Computed values

Task: estimate the HSE06 result for BeGeN$_2$ (space group Pna2$_1$, orthorhombic).
Answer: magnetization M 0.0 μB/atom

Q: What does r2SCAN+rVV10 give for CrB-type YGe?
A: The cell volume per atom is 23 Å³ per atom.